Calculated properties

ferroelectric lithium niobate, Fe_Li center; r²SCAN (remark: this charge state isn't settled); closest iron–oxygen distance, charge state +5 1.82 angstrom; distance of the Fe atom from the lattice site, charge +5 0.21 angstrom